When an O atom (bonded to 1 In, 1 Ga and 1 Zn; 3.24 Å from the defect) at an O vacancy (charge 0; the missing O was bonded to 1 In, 1 Ga and 1 Zn; nearest metals Ga at 1.4 Å, Zn at 1.8 Å, In at 2.2 Å, Zn at 3.0 Å and In at 3.5 Å) in amorphous InGaZnO4 of low density (5.24 g/cm³) is calculated with DFT-r2SCAN (remark: not checked against measurements; a learned potential made the glass; with the core hole its sign may differ), the initial-state O 1s binding-energy shift (relative to its element's mean in the defect-free film) is -0.38 eV and the initial-state O 1s binding-energy shift (relative to the same atom without the defect) is -0.22 eV.